Simulation summary

formula & symmetry & system & experimental value & functional & remark & result \\
\hline
tetragonal Ta$_{2}$WAl & P4/mmm & - & - & PET-MAD-S 1.6 (machine-learned potential) & - & softest optical mode frequency at q = 0 (negative if unstable) 94.49 cm⁻¹ \\
monoclinic Ga$_{4}$Al$_{3}$N$_{7}$ & Cm & Al$_{\mathrm{Ga}}$ (q = 0) center (site 4 of 4), 28-atom cell, chemical potentials of the pure elements & - & r2SCAN meta-GGA & - & defect formation energy -1.92 eV \\
monoclinic Zr$_{2}$NiGeSi & C2/m & - & - & HSE06 hybrid DFT & - & cell volume per atom 16.3 Å^3/atom \\
monoclinic V$_{2}$MnBr$_{6}$ & C2/m & freestanding sheet, 2 ML & - & r²SCAN+rVV10 & not the ground state & highest spin magnetic moment among all atomic sites 4.619 μ_B \\
tetragonal Ti$_{5}$Ru$_{4}$Al(110) surface & P4/mmm & 4.3 Å thin film & - & HSEsol & - & density of electronic states g(E) within roughly 0.2 eV on either side of the Fermi level 0.498 states/eV per atom \\
chalcopyrite copper indium diselenide & I-42d & - & formation enthalpy -200 kJ/mol & GGA-PBEsol & - & formation energy -0.41 eV per atom \\
orthorhombic Na$_{3}$Ca$_{2}$TaO$_{6}$(001) surface & Fddd & 14.6 Å thin film & - & r2SCAN meta-GGA & - & calculated min. direct gap 3.192 eV \\
CaPt2AlSi & P4/nmm & neutral C interstitial, 30-atom cell, from the pure elements & - & GGA-PBEsol & - & defect formation energy 2.00 eV \\
SnHg3Se4 & Pmn21 & (010) surface, 15.0 Å film & - & SevenNet-0 (machine-learned potential) & - & surface energy per unit area 0.10 J m⁻² \\
monoclinic Cd$_{4}$Zn$_{4}$SeO$_{7}$ & Cm & dopant pair: middle & - & HSE06 hybrid DFT & - & calculated widest band gap in the vicinity of the Fermi level 0.221 eV; calculated energy gap between occupied and unoccupied states 0.221 eV \\
monoclinic Ca$_{2}$OsInO$_{6}$ & P2$_{1}$/c & Ca$_{\mathrm{In}}$ (q = 0) center, 40-atom cell, chemical potentials of the pure elements & - & HSE06 hybrid DFT & not the ground state; doubtful: it includes the strain energy of another functional's geometry & defect formation energy -1.90 eV \\
tetragonal Cs$_{5}$Hg$_{19}$ & I4/m & Au$_{\mathrm{Hg}}$ center (4-fold site), sublattice concentration 1/19 & - & r²SCAN+SOC & - & density of electronic states g(E) within roughly 0.4 eV on either side of the Fermi level 0.372 states/eV per atom \\
cubic AuCu$_{7}$ & Fm-3m & Au$_{\mathrm{Cu}}$ (q = 0) center (next to 12 Cu), 32-atom supercell, Cu-rich conditions & - & HSE06 hybrid DFT & doubtful: it includes the strain energy of another functional's geometry & defect formation energy -0.14 eV \\
tetragonal MnGaGe & P4/nmm & Rh$_{\mathrm{Ge}}$ center, sublattice concentration 1/8 & - & GGA-PBEsol & - & density of electronic states g(E) within roughly 0.4 eV on either side of the Fermi level 0.509 states/eV per atom; spin polarization P close to the Fermi level -18.67 %; total spin magnetic moment of the cell 14.88 μ_B; highest spin magnetic moment among all atomic sites 2.048 μ_B \\
tetragonal LaIrCoP$_{2}$ & I-4m2 & Ir$_{\mathrm{La}}$ (q = 0) center, 25 atoms/cell & - & r2SCAN meta-GGA & - & average nearest-neighbor outward relaxation at the defect site -0.018 Å; maximum change in position of a host atom 0.279 Å \\
orthorhombic Pt$_{5}$PdZn$_{2}$ & Pbam & Cu$_{\mathrm{Zn}}$ center, sublattice concentration 1/8 & - & r2SCAN meta-GGA & - & a-axis lattice constant 5.488 Å; unit-cell edge length b 11.00 Å; unit cell dimension c 3.894 Å; average nearest-neighbor distance at the 12-coordinate dopant site 2.742 Å; change in average atomic volume -0.284 % \\